1. gaseous MoCl3(NEtMe), name: trichloro(ethylmethylamido)molybdenum: ωB97M-V//ωB97X-D3(BJ) Mo 4d AO contribution to the ionized MO (vertical ionization) 60 %, Cl 3p AO contribution to the ionized MO (vertical ionization) 30 %, N 2p AO contribution to the ionized MO (vertical ionization) 6 %, root-mean-square (RMS) radius of the orbital from which the electron is removed in vertical ionization 1.7 Å
2. gaseous Mo(CO)4(PH3), name: tetracarbonyl(phosphine)molybdenum: ωB97M-V//ωB97X-D3(BJ) Mo 4d AO contribution to the ionized MO (vertical ionization) 70 %, O 2p AO contribution to the ionized MO (vertical ionization) 16 %, C 2p AO contribution to the ionized MO (vertical ionization) 9 %, root-mean-square (RMS) radius of the orbital from which the electron is removed in vertical ionization 1.8 Å